Calculated properties

With PBEsol, we obtain for a GaAlN₂(0 1 0) slab [Pmc2₁] (5.4 Å film) a surface energy of 1.70 J/m2.

Calculations on a γ-TaNO(0 0 1) slab (12.8 Å film) with PBEsol yield a surface energy of 1.26 J/m2.

Calculations on AgAlSeS [I212121] with LDA yield a mean electron mass of 0.16 m_e.

With r2SCAN+D3(BJ), we obtain for a neutral Br vacancy in RuIrBr6 [P-31m] (24-atom cell, from the pure elements) a defect formation energy of 2.50 eV.

Calculations on a CoPtSi₄(11-20) slab [R-3m] (5.9 Å film) with PBEsol yield a density of states within about 0.2 eV of the Fermi level of 0.484 states/eV per atom.

With PET-OMat-S (machine-learned potential), we obtain for a 2D sheet of Hf₃SnS₄Se₄ an energy of mixing from HfSSe and SnSSe as such sheets of 28.52 meV/atom.

With PBE, we obtain for In₂GaAlO₆ [R3] a density of 6.353 g/cm³, a mean distance to the nearest neighbour of 1.976 Å, a lattice constant a of 5.265 Å, a lattice constant c of 13.80 Å, a mean distance from In to its 6 nearest neighbours of 2.209 Å and a mean distance from Ga to its 6 nearest neighbours of 2.053 Å.

Calculations on Nb₂Cd₃Sb₃P [R3m] with PBEsol yield a density of states within about 0.4 eV of the Fermi level of 0.625 states/eV per atom.